First-principles data

r2SCAN predicts that a tin substitutional on lead in rock-salt PbTe [Fm-3m, cubic] (1 out of 16) has an a-axis lattice constant of 6.528 Å, a ⟨d⟩ from the doped site to its 6 NNs of 3.226 Å and a volume change per atom of -0.423 %.
r2SCAN gives a niobium substitutional on tantalum in TaFeRhZn [F-43m, cubic] (1 out of 8) an a-axis lattice constant of 6.021 Å, a ⟨d⟩ from the doped site to its 8 NNs of 2.610 Å and a volume change per atom of 0.029 %.
r2SCAN predicts that BaMnP2Se8 [P-3, trigonal] has an a-axis lattice constant of 6.225 Å, a cell parameter along the c axis of 9.045 Å, a theoretical density of 4.846 g/cm^3, a mean nearest-neighbour distance of 2.355 Å and a shortest interatomic distance of 2.160 Å.
r2SCAN gives a potassium substitutional on barium (10-fold site) in Ba2V3O9 [P21, monoclinic] (1 out of 4) an a-axis lattice constant of 8.175 Å, a length of lattice vector b of 5.987 Å, a cell parameter along the c axis of 9.311 Å, a ⟨d⟩ from the doped site to its 10 NNs of 2.895 Å and a volume change per atom of -0.570 %.
r2SCAN predicts that InGa5P5As [Cm, monoclinic] has an a-axis lattice constant of 13.21 Å, a length of lattice vector b of 3.916 Å and a cell parameter along the c axis of 11.18 Å.
r2SCAN predicts that a bismuth substitutional on arsenic in zinc-blende BAs (1 out of 27) has an a-axis lattice constant of 4.812 Å, a ⟨d⟩ from the doped site to its 4 NNs of 2.254 Å and a volume change per atom of 1.631 %.
PBEsol predicts that BeZn3Te4 [P-43m] has an a-axis lattice constant of 5.955 Å, a theoretical density of 5.626 g/cm^3, a mean nearest-neighbour distance of 2.522 Å and a mean Te–neighbor distance (4 nearest neighbors) of 2.580 Å.
PBEsol predicts that a (100) film of BaAl2S4 (about 8 Å thick (on the ordered crystal's own axes)) has an a-axis lattice constant of 5.878 Å, a length of lattice vector b of 7.672 Å, a mean nearest-neighbour distance of 2.389 Å and a thickness excluding van der Waals radii of 6.293 Å.
r2SCAN gives a 2D form of SiAs an a-axis lattice constant of 3.670 Å, a length of lattice vector b of 21.21 Å and a thickness excluding van der Waals radii of 4.794 Å.
rev-vdW-DF2 gives WMoSeTe3 [P-6m2, hexagonal] an a-axis lattice constant of 3.473 Å and a cell parameter along the c axis of 27.73 Å.
r2SCAN predicts that La2Ni3AgSi4 [P-4m2, tetragonal] has an a-axis lattice constant of 4.141 Å and a cell parameter along the c axis of 9.865 Å.
r2SCAN+D3(BJ) gives a lithium substitutional on tantalum (site 1 of 2) in 4Hb-TaSe2 (1 out of 12) an a-axis lattice constant of 3.486 Å, a cell parameter along the c axis of 25.04 Å, a ⟨d⟩ from the doped site to its 6 NNs of 2.592 Å and a volume change per atom of 0.534 %.
HSE06 gives a platinum substitutional on indium in wolframite-type InNbO4 (1 out of 8) an a-axis lattice constant of 4.827 Å, a length of lattice vector b of 5.795 Å, a cell parameter along the c axis of 5.132 Å, a ⟨d⟩ from the doped site to its 6 NNs of 2.109 Å and a volume change per atom of -0.427 %.
PBEsol predicts that a film, in (100) orientation, of HfNb2Si2 (ca. 10 Å thick, in the ordered crystal's own setting) has an a-axis lattice constant of 3.463 Å, a length of lattice vector b of 6.823 Å, a mean nearest-neighbour distance of 2.550 Å and a thickness excluding van der Waals radii of 8.719 Å.
r2SCAN gives Sc2V2Ge2N [I4/mmm] an a-axis lattice constant of 3.904 Å and a cell parameter along the c axis of 13.98 Å.
r2SCAN gives a carbon substitutional on nitrogen (next to 6 Nb) in Nb3MoN4 [P-6m2, hexagonal] (doped with 25% carbon) an a-axis lattice constant of 2.976 Å, a cell parameter along the c axis of 11.07 Å, a ⟨d⟩ from the doped site to its 6 NNs of 2.181 Å and a volume change per atom of 1.020 %.